According to HSE06 (relaxed in HSE06) + transition-state theory with r2SCAN prefactors, oxygen vacancy (V_O) in amorphous indium gallium zinc oxide with In:Ga:Zn = 3:2:1 (averaged across samples) (remark: a learned potential made the glass; not checked against measurements) has a log₁₀ D_eff (cm² s⁻¹) at 100 °C, accounting for trapping in charge state 0, with the Fermi level at the conduction-band minimum of -19.8, a log₁₀ D_eff (cm² s⁻¹) at 200 °C, accounting for trapping in charge state 0, with the Fermi level at the conduction-band minimum of -15.8, a log₁₀ D_eff (cm² s⁻¹) at 300 °C, accounting for trapping in charge state 0, with the Fermi level at the conduction-band minimum of -13.2 and a log₁₀ D_eff (cm² s⁻¹) at 400 °C, accounting for trapping in charge state 0, with the Fermi level at the conduction-band minimum of -11.4. At the HISS + transition-state theory with r2SCAN prefactors level, H interstitial in 1:4:1 (In:Ga:Zn) amorphous In-Ga-Zn oxide (174-atom cell, configuration 6) (remark: a learned potential made the glass; the activation energy is too high, to judge by measurements) shows a log₁₀ D_eff (cm² s⁻¹) at 100 °C, accounting for trapping in charge state -1, with the Fermi level at the conduction-band minimum of -28.9, a log₁₀ D_eff (cm² s⁻¹) at 200 °C, accounting for trapping in charge state -1, with the Fermi level at the conduction-band minimum of -23.0, a log₁₀ D_eff (cm² s⁻¹) at 300 °C, accounting for trapping in charge state -1, with the Fermi level at the conduction-band minimum of -19.1 and a log₁₀ D_eff (cm² s⁻¹) at 400 °C, accounting for trapping in charge state -1, with the Fermi level at the conduction-band minimum of -16.3.